DFT results

[vdW-DF-cx] TaNb4CrN6 (space group P3m1), uniaxial strain ∥ [11-20]: +0.8%: calculated energy band gap = 0.00 eV
[Buckingham (force field)] rutile TiO2, [100], [001] shear strain component = +1.5%: E_strained − E_unstrained = 0.873 meV/atom, shear stress τ = 1.841 GPa
[PET-OMat-S (machine-learned potential)] VNbO4 (space group P-4m2): average volume per atom = 10.5 Å3/atom
[DFT-PBE] Pd2Na (space group P6_3/mmc), +1.2% equibiaxial strain in (0001): average volume per atom = 18.6 Å3/atom